DFT results

| Formula | Space group | System | Method | Result |
|---|---|---|---|---|
| CH7Ga3O | P-1, No. 2 | biaxial ε∥ = -2.4%, (010) plane | rVV10 | a 6.309 Å; lattice parameter b 7.086 Å; unit cell dimension c 8.379 Å; volumetric mass density 2.356 g/cc; average nearest-neighbor distance ⟨dNN⟩ 1.505 Å; distance from gallium to the closest atom in its first coordination shell 1.551 Å |
| ordered ScTe0.5S0.5 | R3m, No. 160 | biaxial ε∥ = +2%, (10-10) plane | r²SCAN | a 3.796 Å; unit cell dimension c 20.60 Å; volumetric mass density 4.758 g/cc; average nearest-neighbor distance ⟨dNN⟩ 2.687 Å; distance from tellurium to the closest atom in its first coordination shell 2.963 Å; longest Te bond length in the first coordination shell 3.024 Å |